| Crystal | Space group | System | Method | Remark | Result | experiment |
|---|---|---|---|---|---|---|
| InGaZnO₄ in the amorphous state | - | Zn atom (bonded to 4 O; 3.17 Å from the defect) at interstitial H (charge -1; as a hydroxyl; nearest metals Zn at 2.3 Å, Zn at 2.5 Å, Ga at 2.6 Å, Zn at 2.6 Å and Ga at 2.7 Å) | LAK on r2SCAN geometries | such values missed their lab check; a learned potential made the glass; metals trap two of the electrons, and in HSE06 such forms are almost never as stable as charge +1 | ⁶⁷Zn quadrupole coupling constant (C_Q) 22.3 MHz | - |
| amorphous HfO2 between TiN(001) electrodes with 5.2 more O per nm² | - | Hf atom (bonded to 7 O at 2.07 to 2.48 Å and 1 Cl at 2.76 Å; bonded to the added Cl; 3.4 Å into the amorphous HfO2 from the electrode's outer plane) at Cl on O's site (2.3 Å into the amorphous HfO2 from the electrode's outer plane) in a stack | r²SCAN | one small model of the interface; the stack has a lower, rebuilt form | topological (Bader) charge of Hf in the ground state 2.72 e; on-site electron population difference, core-hole state minus ground state, in bands within ~1 eV of EF 0.34 | - |
| 4H-silicon carbide | P6₃mc, no. 186 | Cr_Si, Si(k) site, total magnetization 3 μ_B (q = -1) and 4 μ_B (q = -2) | r²SCAN | one charge would lose its carrier to a band; this method missed its lab check | E(1-/2-) - E_VBM 2.75 eV; E_CBM - E(1-/2-) -0.14 eV | SiC (4H, P63mc): defect level below the conduction band = 0.15 eV (for Cr, double acceptor, (-/2-) charge transition, hexagonal site, 51Cr implanted, DLTS) |
| orthorhombic BaPdAs₂ | Cmcm, no. 63 | after r2SCAN structural relaxation, unit cell with c < a < b | PBEsol | - | Sharvin conductance per unit area through the (001) plane 0.393 ×10¹⁵ S/m²; Sharvin conductance per unit area through the (100) plane 0.322 ×10¹⁵ S/m²; Sharvin conductance per unit area through the (010) plane 0.161 ×10¹⁵ S/m²; Sharvin conductance per unit area through the (110) plane 0.315 ×10¹⁵ S/m²; Sharvin conductance per unit area through the (101) plane 0.387 ×10¹⁵ S/m²; Sharvin conductance per unit area through the (011) plane 0.386 ×10¹⁵ S/m² | - |
| an isolated pair of neutral Ir and Tl atoms | - | lowest electronic state found, relative to the separate atoms | scalar-relativistic PBE0 | not checked against measurements; lacks spin-orbit coupling, which matters here | interatomic potential at 2 Å 1.905 eV; interatomic potential at 2.2 Å -0.999 eV; interatomic potential at 2.4 Å -2.228 eV | - |
| gaseous InHBr | - | name: bromohydridoindium | binary-encounter-Bethe (BEB) theory on Hartree-Fock orbitals with an ωB97M-V threshold | not checked against measurements | kiz (Maxwellian, Te = 2 eV) 4.8e-16 m³/s; kiz (Maxwellian, Te = 3 eV) 3.2e-15 m³/s; kiz (Maxwellian, Te = 5 eV) 1.7e-14 m³/s; kiz (Maxwellian, Te = 10 eV) 7.5e-14 m³/s | - |
| ZrO₂:Ca (Pca2₁, 3.12% cation-site substitution, 1.56% of O sites vacant for charge balance) | - | biaxially strained (+2%) (111) film, one Zr₃₁CaO₆₃ special quasi-random supercell, monodomain state, direction 1 the long axis and direction 3 the polar axis, with P measured from fluorite | r²SCAN | not checked against measurements | piezoelectric modulus d33,f of a laterally clamped film along the surface normal 0.41 pm/V | - |
| the aqueous cleavage of the Si-N bond of Si(NH2)-NH at a corner of the cage Si4(NH)6, whose other corners bear H (a cluster model of silicon nitride) by water | - | 3 further explicit waters, in pure water, associative path | LC-ωPBE-D3(BJ)/SMD//B3LYP-D4 | this method missed its lab check | G(reactant complex) − G(separated reactants) at 25 °C -1.9 kJ/mol; Gibbs free energy difference ΔG at 25 °C of transition state 1 (Si-O formation accompanied by H transfer) with respect to the sum of the isolated reactants 72.8 kJ/mol; Gibbs energy of the addition intermediate at 25 °C measured from the isolated reactants 26.3 kJ/mol; ΔG‡(TS2) with respect to the separated reactants for Si–N bond scission at 25 °C 38.1 kJ/mol; ΔG of the product complex vs. separated reactants (25 °C) -88.1 kJ/mol | - |
| clean (100)-oriented TiN surface | - | reaction Zr(NMe2)4 → C8H23N4Zr* + H* (by C-H scission, on the surface's metal atoms; Zr(NMe2)4 = tetrakis(dimethylamido)zirconium) at a full inhibitor layer of aniline (bound by aniline → C6H6N* + ½ H2; 4.5 per nm²), 1.78 nm² periodic slab, gas held at 10 Pa | transition-state theory on r2SCAN+rVV10 | not checked against measurements; a higher saddle may lie on the way; an unconfirmed saddle; with estimated vibrations | decadic logarithm of the reverse reaction rate constant, k in s⁻¹, at 250 °C 7.8; log10 of the reactive sticking probability at 250 °C -33.6 | - |
| wurtzite GaN with Li on 12.5% of the cation sites and Ta on 12.5% of the cation sites | - | stress-free, one quasi-random Ga36Li6Ta6N48 cell | r2SCAN+rVV10 | - | (Z*11 + Z*22)/2 of Ga, mean, with axis 3 along c 2.73 e; mean Z*zz of Ga (z ∥ c) 2.87 e; (Z*11 + Z*22)/2 of Ta, mean, with axis 3 along c 3.96 e; mean Z*zz of Ta (z ∥ c) 5.09 e; (Z*11 + Z*22)/2 of Li, mean, with axis 3 along c 0.94 e; mean Z*zz of Li (z ∥ c) 1.00 e | - |
| polar orthorhombic (Pca2_1) Hf₀.₅Zr₀.₅O₂, La on 6.25% of cation sites, compensating O vacancies on 1.56% of O sites, uncompensated O vacancies on 3.12% of O sites | - | zero stress, one Hf₁₅Zr₁₅La₂O₆₁ special quasirandom structure (SQS) | HSE06 | not checked against measurements | ⟨ε^S⟩, static relative permittivity 23.7; average ion-clamped dielectric constant ε∞ 4.97; εaa(0) at fixed strain, a being the long axis 20.8; ε22^S (static) 25.0; static k value along the polar c axis at fixed strain 25.4 | - |
| Si(100)-(2×1) surface with all dimers doubly occupied by Cl (one per dimer atom) | - | one impact of a neutral 50 eV Ar atom, incident at 75° from the normal, on a line that passes 0.97 Å from Cl 1.9 Å above the top and 0.70 Å from Cl 1.9 Å above the top, slab at 0 K, depths below the host's highest atom, negative above it | r2SCAN molecular dynamics | one trajectory, not a mean | potential energy change ΔV at 25.9 fs along the trajectory 0.38 eV; potential energy change ΔV at 30.1 fs along the trajectory 1.36 eV; potential energy change ΔV at 51.5 fs along the trajectory 3.33 eV; potential energy change ΔV at 56.9 fs along the trajectory 6.33 eV; potential energy change ΔV at 69.5 fs along the trajectory 2.18 eV; potential energy change ΔV at 96.2 fs along the trajectory 3.03 eV | - |
| hexagonal SrGaSn | P6₃/mmc, no. 194 | DFT-r2SCAN optimised crystal structure | PBEsol | - | mean Fermi velocity vF 5.13 ×10⁵ m/s | - |
| sapphire (aluminum oxide) | - | Si_Al-V_O pair, charge 0, spin 1/2, about C1 symmetry, nucleus: O with 4 Al at 1.84 to 2.04 Å, 4.18 Å from the atom with the most spin | r2SCAN on HSE06 geometries | this charge is never the stable one | ¹⁷O CQ 2.42 MHz; spin-up minus spin-down electron count in the atom's Voronoi cell 0.052 electrons | - |
| perovskite PbTiO3 | - | (001) film at -3% biaxial strain, space group P4mm, pseudocubic axes a ≤ b, single domain at 0 K and fixed strain | PBEsol | the same calculation in r2SCAN+rVV10 missed its lab check; functionals give different forms of the perovskite cell; the cell is polar, so this may be a frozen ferroelectric's response | mean zero-frequency dielectric permittivity ε(0) 69.5; out-of-plane ε(0) 23.7; zero-frequency relative permittivity along a 92.5; static permittivity in the b direction 92.5; static dielectric tensor component εcc 23.7 | - |
| SiF₂I₂* ⟶ SiF₂I* + I* at the Ni-terminated (100) facet of δ-phase Ni₂Si (lattice constants b < a < c) | - | - | harmonic transition-state theory on optB88-vdW//rev-vdW-DF2 | the same calculation in rev-vdW-DF2 missed its lab check on barriers | log10 of the rate constant of the forward reaction in s⁻¹ at 200 °C 9.6; log10 of the rate constant of the forward reaction in s⁻¹ at 300 °C 10.1; log10 of the rate constant of the forward reaction in s⁻¹ at 400 °C 10.5; log10 γ at 300 °C, γ = reaction probability per gas-surface collision 0.0 | - |
| LaF3(0001) | - | reaction La* + 3 F* + Hdmae(g) → La vacancy + LaF2(dmae)(g) + HF(g) (dmae = 2-dimethylaminoethoxide) at a top La atom (originally bonded to 9 F), 1.33 nm² cell | HSE06-D3(BJ)//r2SCAN+rVV10 | r2SCAN+rVV10 missed its lab check on which materials etch | overall reaction energy per atom removed 5.90 eV | - |
| gas-phase reaction GaH2(CF3) → GaH(CF3) + H | - | - | a collision-limit estimate on PBE0-D3(BJ) | not checked against measurements | maximum possible log10 k∞ at 200 °C, k∞ in s⁻¹ -19.0; maximum possible log10 k∞ at 300 °C, k∞ in s⁻¹ -12.8; maximum possible log10 k∞ at 400 °C, k∞ in s⁻¹ -8.4 | - |
| AlN(10-10), with one NH2 on each top Al and one H on each top N | - | band of the antisymmetric N-H stretch of weakly hydrogen-bonded NH2 bonded to Al and Mo (one mode per cell) at the reacting site after the step N-H* + MoO2Cl2 → N-MoO2Cl* + HCl, 0.9 nm² cell | rev-vdW-DF2 | not checked against measurements; the product may have lower forms | absolute IR intensity A per cell (E-field perpendicular to the surface) 1.0 km/mol | - |
| a-HfO₂ with a surface OH coverage of 6.7 per nm² | - | reaction O-H* + Hf(NMe2)4 → O-Hf(NMe2)3* + HNMe2 (Hf(NMe2)4 = tetrakis(dimethylamido)hafnium) at a full inhibitor layer of pivalic acid (bound by tBuCOOH + OH* → C5H9O2* + H2O; 3.3 per nm²), less one molecule per cell,, 1.19 nm² periodic slab, gas held at 10 Pa | transition-state theory on optB88-vdW//r2SCAN+rVV10 | not checked against measurements; one patch of a glass that a learned potential made; with estimated vibrations | log10 of the net rate per site in s⁻¹ at 150 °C, ignoring competing reactions -3.5; log10 of the net rate per site in s⁻¹ at 250 °C, ignoring competing reactions -4.0; log10 of the net rate per site in s⁻¹ at 350 °C, ignoring competing reactions -4.5 | - |
| cubic copper | Fm-3m, no. 225 | substrate-free layer, 0.76 nm thick, parallel to the (110) plane, 6 atomic layers thick, top surface covered by an ordered nitrogen overlayer at 5.5 atoms nm⁻², T = 300 K, current ∥ [1-10] | r²SCAN | not checked against measurements; the adsorbed layer is unstable against desorbing as molecules | ballistic conductance per width G/W at -0.2 eV relative to the Fermi level 5.88 G₀/nm; ballistic conductance per width G/W at -0.1 eV relative to the Fermi level 4.96 G₀/nm; ballistic conductance per width G/W at +0.1 eV relative to the Fermi level 4.29 G₀/nm; ballistic conductance per width G/W at +0.2 eV relative to the Fermi level 5.62 G₀/nm | - |
| orthorhombic lutetium monosilicide | Cmcm, no. 63 | V_Lu | RPBE + dilute-defect thermodynamics | the same calculation in r2SCAN missed its lab check on diffusion in compounds | effective formation energy at 300 °C in the stoichiometric crystal 1.85 eV; effective defect formation energy E_f,eff from the local Arrhenius slope of concentration at 300 °C, off-stoichiometric with 0.2 at.% excess Lu 3.70 eV; effective defect formation energy E_f,eff from the local Arrhenius slope of concentration at 300 °C, off-stoichiometric with 0.2 at.% excess Si 0.62 eV | - |
| wurtzite GaN containing 33.3 at.% antimony relative to total cations | - | zero stress, one Ga₃₂Sb₁₆N₄₈ special quasirandom structure (SQS) | PBEsol | not checked against measurements | longitudinal bulk acoustic wave velocity along the c axis, open circuit 5.06 km s⁻¹ | - |
| gas-phase reaction Zr(OEt)4 → Zr(OH)(OEt)3 + C2H4 | - | - | ωB97M-V//PBE0-D3(BJ) | not checked against measurements | enthalpy change of the reaction at 298 K 61.7 kJ/mol; reaction free energy at 298 K and 1 bar 6 kJ/mol; reaction free energy at 500 K and 1 bar -34 kJ/mol; reaction free energy at 700 K and 1 bar -75 kJ/mol | - |
| bare ruthenium(0001) | - | reaction Hf(NMe2)4 → Hf(NMe2)3* + NMe2* (Hf(NMe2)4 = tetrakis(dimethylamido)hafnium) at a full inhibitor layer of N,N-dimethylaniline (bound by PhNMe2 → C8H10N* + ½ H2; 1.9 per nm²), 1.57 nm² surface unit cell | r2SCAN+rVV10 | not checked against measurements; from a constrained structure, not a true saddle; the inhibitors move aside, over an unknown barrier | ΔETS (vs. separated reactants) 1.14 eV; activation energy from the adsorbed state 2.07 eV; shift of the transition-state energy by the inhibitor, inhibited less uninhibited surface, each at its best site 4.33 eV | - |
| bixbyite indium(III) oxide | Ia-3, no. 206 | Fᵢ-Hᵢ pair, most stable geometry for each charge state | DD-r2SCAN | not checked against measurements | relaxation volume in charge state 0 9.5 Å³; lowest (most negative or least positive) strain derivative of the formation energy among defect orientations, (001) biaxial tension, q = 0 -132 meV/%; (dE_f/dε_∥)_max over orientations, (001) biaxial strain, tension positive, q = 0 -94 meV/%; minimum ∂E_form/∂ε over orientations, uniaxial tension along [110] with lateral relaxation, charge state 0 -87 meV/%; maximum ∂E_form/∂ε over orientations, uniaxial tension along [110] with lateral relaxation, charge state 0 1 meV/% | - |
| the reaction Ir(MeCp)(chd)* + O* → Ir(cyclo[C(CH2)CHCHCHCH])(chd)* + OH* on Ir(111) | - | chd: 1,3-cyclohexadiene | r2SCAN+rVV10//rev-vdW-DF2 | this method puts whole depositions too far uphill | ΔE of reaction with adsorbates at infinite separation -2.81 eV | - |
| polar Pca2₁ phase of Hf₀.₅Zr₀.₅O₂ with 6.25 cat.% Ce | - | zero stress, one Hf₁₅Zr₁₅Ce₂O₆₄ special quasirandom structure (SQS) | r2SCAN+rVV10 | - | lattice parameter a 5.270 Å; b lattice parameter 5.067 Å; lattice constant c 5.091 Å | - |
| gaseous CoCp(CO)2 | - | name: dicarbonyl(cyclopentadienyl)cobalt | r2SCAN-D4//ωB97X-D3(BJ) | the double hybrid and the other functionals disagree | ionisation energy (vertical) 7.57 eV; adiabatic ionization energy 7.33 eV | - |
| Mo3Si | Pm-3n | antisite disorder, long-range order parameter 0.50, where 1 is ordered and 0 random, atoms at rest, averaged over directions | r2SCAN + Kubo-Greenwood on PBEsol geometries | not checked against measurements | residual resistivity ρ0 103 micro-ohm cm | - |
| gas-phase reaction SbH3 + NH3 → SbH2(NH2) + H2 | - | - | ωB97M(2)//PBE0-D3(BJ) | not checked against measurements | enthalpy change of the reaction at 298 K 36.5 kJ/mol | - |
| SrSnO₃ perovskite | - | (001) epilayer with -1% biaxial strain, sp. gr. P21/m, pseudocubic a ≤ b | PBEsol | the same calculation in r2SCAN+rVV10 missed its lab check; r2SCAN+rVV10 missed a lab check of how strain shifts anatase's soft mode | soft TO mode frequency for E ∥ a 153 cm^-1; ω_soft (E ∥ b) 144 cm^-1; ω_soft (E ∥ c) 158 cm^-1; relative weight of the soft mode in the phonon part of the permittivity (E ∥ a) 0.18; soft-mode dielectric strength normalised to the sum over all polar phonons (E ∥ b) 0.31; relative weight of the soft mode in the phonon part of the permittivity (E ∥ c) 0.11 | - |